First-principles data

According to PET-OMat-S+D3(BJ) (machine-learned potential), SeS5 (C2) (remark: doubtful: the cell and its end members may not have kept one structure) has a ΔE_mix vs. P3221 Se and P3221 S of 14.15 meV per atom.

At the DFT-LDA level, Se2S (P1) (remark: doubtful: the cell and its end members may not have kept one structure) shows a ΔE_mix vs. P3221 Se and P3221 S of 25.92 meV per atom.

At the PBEsol+D3(BJ) level, SeS2 (C2) (remark: doubtful: it includes the strain energy of another functional's geometry) shows a ΔE_mix vs. P3221 Se and P3221 S of 23.90 meV per atom.